With r²SCAN+rVV10, we obtain for C₁₃H₈BrN₃O (P-1, #2) a theoretical direct band gap of 2.65 eV. Calculations on BaLaNiS3 (Cmcm) with HSE06 hybrid DFT yield a theoretical direct band gap of 1.72 eV. With HSE06 hybrid DFT, we obtain for C₁₃H₉BrF₅N (Pc, #7) a theoretical direct band gap of 4.87 eV and a bandgap calculated with spin–orbit coupling (SOC) of 4.77 eV. With r²SCAN+rVV10, we obtain for Sr₃Th₂HfP₆ (C2/m, #12) a theoretical direct band gap of 0.73 eV and a bandgap calculated with spin–orbit coupling (SOC) of 0.29 eV. With r²SCAN+rVV10, we obtain for TlGaAl₂Cl₈ (P-3m1, #164) a theoretical direct band gap of 4.74 eV and a bandgap calculated with spin–orbit coupling (SOC) of 4.57 eV. Calculations on KGd₂AgS₄ (Cmcm, #63) with r2SCAN meta-GGA yield a theoretical direct band gap of 1.75 eV. With HSE06 hybrid DFT, we obtain for C16H14N4 (P-1) a theoretical direct band gap of 3.35 eV and a bandgap calculated with spin–orbit coupling (SOC) of 3.35 eV. With HSE06 hybrid DFT, we obtain for (H₃O)₂C₂O₂N₈ (C2/m, #12) a theoretical direct band gap of 4.24 eV and a bandgap calculated with spin–orbit coupling (SOC) of 4.24 eV.